{"formula": "TiPd9Al2", "sg": "P4/mmm", "xc": "DFT-r2SCAN", "absorption of a small sphere in water (400 to 700 nm) [μm²/μm³]": 11, "absorption of a small sphere in water (700 to 1350 nm) [μm²/μm³]": 3.3}
{"formula": "C5H7N3", "sg": "P212121", "xc": "r2SCAN+rVV10", "calculated band gap [eV]": 3.5}
{"formula": "Zr₆AgIn", "sg": "Pm-3", "xc": "DFT-r2SCAN", "unscreened plasma energy of free electrons [eV]": 3.24, "lowest plasmon [eV]": 15.47, "plasmonic quality −ε1/ε2 at 633 nm": 0.74, "sunlight absorbed by an opaque piece [%]": 32, "daylight through a 10 nm film [%]": 23, "mean interband ε2 from 800 to 2500 nm": 61}
{"formula": "CH₈BLiN₂O", "sg": "C2/c", "xc": "r2SCAN+rVV10", "bulk modulus [GPa]": 14}